Computed values

[r²SCAN+rVV10] (2×2)-O/Ru(0001) with 1/4 ML of O at hcp sites, reaction aniline → C6H6N* + H* (by C-H scission, on the surface's metal atoms), A = 1.01 nm² per cell: Bader net atomic charge of the reacting Ru at the saddle point = 0.12 e, Bader net atomic charge of the reacting C at the saddle point = -0.17 e, Bader net atomic charge of the reacting H at the saddle point = -0.04 e